Computed values

Task: estimate the r2SCAN+D3(BJ) result for a H_{i} (q = 0) center in monoclinic VZr2S4Te2 [Cm] (27-atom supercell, elemental reference states).
Answer: energy of formation -0.28 eV

Q: What does WC give for a v_{Ba} (q = 0) center in tetragonal AgBaO2 [P4/mmm] (32-atom supercell, elemental reference states) (remark: doubtful: it includes the strain energy of another functional's geometry)?
A: The energy of formation is 8.32 eV.

Task: estimate the HSE06+D3(BJ) result for a Ga_{Ge} (q = 0) center in rhombohedral GaGeSe [R-3m] (24-atom supercell, elemental reference states) (remark: doubtful: it includes the strain energy of another functional's geometry).
Answer: energy of formation 0.71 eV

Task: estimate the r2SCAN+rVV10 result for a neutral Hf-on-Zn antisite (site 3 of 4) in HfZr2NbZn8 [Cm] (36-atom cell, from the pure elements).
Answer: energy of formation 0.88 eV

Task: estimate the MACE-MPA-0 (machine-learned potential) result for a neutral Ti vacancy (next to 6 C) in Ti4C3O [R-3m] (32-atom cell, from the pure elements).
Answer: energy of formation 7.03 eV

Q: What does HSE06 give for a v_{Zn} (q = 0) center (3-fold site) in orthorhombic Zn4Ba3Si4 [Immm] (33-atom supercell, elemental reference states) (remark: doubtful: it includes the strain energy of another functional's geometry)?
A: The energy of formation is 1.46 eV.

Q: What does PET-MAD-S 1.6 (machine-learned potential) give for a v_{Pt} (q = 0) center (site 1 of 3) in rhombohedral Cu3Pt5 [R-3m] (32-atom host supercell, Cu-rich regime)?
A: The energy of formation is 1.29 eV.

Q: What does PBEsol give for a Ni_{Zr} (q = 0) center in trigonal Zn3Ni2PtZr3 [P31m] (27-atom supercell, elemental reference states)?
A: The energy of formation is 2.13 eV.

Q: What does r2SCAN give for a neutral Cs interstitial in Cs2Y2S3Te [P3m1] (32-atom cell, from the pure elements)?
A: The energy of formation is 3.18 eV.

Task: estimate the HSE06 result for a v_{In} (q = 0) center (next to 3 Ag, 12 Cu and 1 In) in monoclinic In3Cu8Ag [Cm] (36-atom supercell, elemental reference states) (remark: doubtful: it includes the strain energy of another functional's geometry).
Answer: energy of formation 1.71 eV

Task: estimate the PBEsol result for an Au_{Pd} (q = 0) center (next to 10 Au and 2 Pd) in monoclinic Au7Pd3 [C2/m] (30-atom host supercell, Au-rich regime).
Answer: energy of formation -0.14 eV

Task: estimate the OFR2 result for an Ag_{Ba} (q = 0) center in hexagonal AuAgBa2Sb2 [P-6m2] (24-atom supercell, elemental reference states) (remark: doubtful: it includes the strain energy of another functional's geometry).
Answer: energy of formation 3.99 eV